First-principles data

Compound, Symmetry, Functional, Average volume per atom [A^3/atom]
orthorhombic ReCrB₄, "Pmma, no. 51", DFT-r2SCAN, 8.6